A surface Al atom (bonded to 3 O, and to C of the adsorbate; 0.4 Å above the adsorbate-free surface's top heavy atom; one of 2 alike) beside intact adsorbed AlMe2(OiPr) on bare α-Al2O3(0001) (coverage 0.73 per nm²) was studied in r2SCAN+rVV10 (remark: at best metastable, as a reacted form is lower), where its min. Al-O bond distance equals 1.72 Å, its largest bonded Al–O distance equals 1.78 Å and its Al–C bond length to the adsorbate equals 2.12 Å.